DFT results

r²SCAN gives intermetallic NiRh₆Ir in No. 12 an average Bader volume of Ni of 10.5 Å³, an average Bader volume of Rh of 13.7 Å³ and an average Bader volume of Ir of 15.1 Å³. r2SCAN+rVV10 predicts that BaAg₂BiS₄ (barium silver bismuth sulfide) in No. 121 has an average Bader volume of Ag of 21.9 Å³, an average Bader volume of Ba of 25.4 Å³, an average Bader volume of Bi of 24.2 Å³ and an average Bader volume of S of 26.3 Å³.